Simulation summary

Calculations on the reaction GeH4(g) → GeH3* + H* (dissociative adsorption; GeH3 goes to the Al rest atom and H to the Al adatom) at an adatom and the nearest rest atom (bare Al and bare Al) on clean AlN(0001)-(2×2) surface with Al adatoms (1.00 nm² slab cell) with HSE06-D3(BJ)//r2SCAN+rVV10 (remark: r2SCAN+rVV10 missed its lab check on barriers; one fragment hasn't reached its own site; other bonds change too; the product isn't quite the equation's) yield an E_a,rev of 1.40 eV.
Calculations on the etch step F2(g) → 2 F (together on a further Si), with the surface's Si-Si and Si-H parted (the first reaction of F2 near the Si-Si dimer bond of (*Si)2(*SiH)SiF) on dimer-reconstructed Si(100)-(2×1) surface with each dimer atom capped by one H (lateral cell area of 1.18 nm²) with rev-vdW-DF2//r2SCAN+rVV10 (remark: r2SCAN+rVV10 missed its lab check on barriers; another bond may react more easily; other bonds change too; the saddle may be that of another motion) yield a reverse reaction barrier of 7.01 eV.